DFT results

formula	symmetry	method	result
triclinic Y₄CoCr₃O₁₂	P1̄	r2SCAN+U	electron density-of-states effective mass 3.1 m₀; effective density of states for electrons at T = 300 K 1.4e+20 per cm³; energy distance to the next-lowest conduction band with the same spin orientation 0.08 eV; energy separation to the opposite-spin conduction band minimum 0.17 eV; hole effective mass mh* 4.3 m₀; hole density-of-states effective mass 3.3 m₀
triclinic La₆MnBr₁₀	P1̄	r2SCAN+rVV10	electron density-of-states effective mass 9.4 m₀; effective density of states for electrons at T = 300 K 7.2e+20 per cm³; energy distance to the next-lowest conduction band with the same spin orientation 0.09 eV; hole effective mass mh* 2.9 m₀; hole density-of-states effective mass 2.2 m₀; valence-band effective DOS at 300 K 8e+19 per cm³
orthorhombic RbZnPuTe₃	Cmcm	r2SCAN+rVV10	electron density-of-states effective mass 4.8 m₀; effective density of states for electrons at T = 300 K 2.7e+20 per cm³; energy distance to the next-lowest conduction band with the same spin orientation 0.02 eV; energy separation to the opposite-spin conduction band minimum 1.08 eV; hole effective mass mh* 0.49 m₀; hole density-of-states effective mass 0.44 m₀
CuPt-ordered Ga₂AsP	-	DFT (r2SCAN)	electron density-of-states effective mass 0.19 m₀; effective density of states for electrons at T = 300 K 2.1e+18 per cm³; spacing of the two lowest CBs 0.18 eV; hole effective mass mh* 0.35 m₀; hole density-of-states effective mass 0.90 m₀; valence-band effective DOS at 300 K 2.1e+19 per cm³